manganese scandium oxide MnSc$_{2}$O$_{4}$ (Fd-3m) by r²SCAN+U → distance to the next valence band of its spin 0.00 eV